DFT results

We ran DFT (PBEsol) on tetragonal PdIn3Zn4 (space group P4/mmm, tetragonal) and found that its mean density of states in a window of roughly ±0.2 eV centred on EF is 0.330 states/eV per atom.

When orthorhombic ScTi2N (space group Cmmm, orthorhombic) is calculated with DFT (r2SCAN), the mean density of states in a window of roughly ±0.2 eV centred on EF is 0.830 states/eV per atom, the average band velocity magnitude at EF is 2.665 10⁵ m/s, the intraband plasma frequency ωp (isotropic average) is 3.712 eV and the product of resistivity and electron mean free path, averaged over directions is 11.44 10⁻¹⁶ Ω m².

We ran hybrid DFT (HSE06) on Mg2LuAg (space group F-43m) (on the lattice of Mg2LaAg) and found that its mean density of states in a window of roughly ±0.2 eV centred on EF is 0.574 states/eV per atom and its average band velocity magnitude at EF is 6.719 10⁵ m/s.

We ran AM05 on SrCaPt2Ga2 (space group P-3m1) (on the lattice of SrYPt2Ga2) and found that its mean density of states in a window of roughly ±0.2 eV centred on EF is 0.598 states/eV per atom.

When CdPtSn2O6 (space group Cmmm) is calculated with r²SCAN+rVV10, the mean density of states in a window of roughly ±0.2 eV centred on EF is 0.063 states/eV per atom.

We ran DFT-LDA on tetragonal NbPd3Zn2 (space group P4/mmm, tetragonal) and found that its mean density of states in a window of roughly ±0.2 eV centred on EF is 0.395 states/eV per atom.

We ran DFT-LDA on cubic TiHfZn4 (space group F-43m, cubic) (using the TiNbZn4 cell parameters) and found that its mean density of states in a window of roughly ±0.2 eV centred on EF is 0.937 states/eV per atom and its spin polarization around the Fermi energy is -29.13 %.

When Mo2SiGe (space group Amm2) is calculated with PBEsol+SOC, the mean density of states in a window of roughly ±0.2 eV centred on EF is 0.581 states/eV per atom.